Calculated properties

Ca$_3$RhO$_6$ (R$\bar{3}$), evaluated at temperature T = 300 K by r2SCAN => lattice thermal conductivity 7.1 W/(m K), isotopically pure lattice thermal conductivity 7.1 W/(m K), lattice thermal conductivity in 100 nm grains 4.3 W/(m K), lattice thermal diffusivity 2.9 mm²/s, isochoric heat capacity 2.40 MJ/(m³ K), heat capacity weighted anharmonic linewidth percent of frequency 1.8
Y$_2$GeSe$_4$ (Fd$\bar{3}$m), evaluated at temperature T = 300 K by r2SCAN+rVV10 => lattice thermal conductivity 1.9 W/(m K), isotopically pure lattice thermal conductivity 1.9 W/(m K), lattice thermal conductivity in 100 nm grains 1.5 W/(m K), lattice thermal diffusivity 1.4 mm²/s, isochoric heat capacity 1.39 MJ/(m³ K), heat capacity weighted anharmonic linewidth percent of frequency 2.2